{"compound": "film of RbH(100) (Fm-3m) on BaSnO3(100) (Pm-3m)", "method": "r2SCAN+rVV10", "work of separation [J/m²]": 2.14, "shortest distance across [Å]": 1.91, "interface dipole [eV]": -2.93}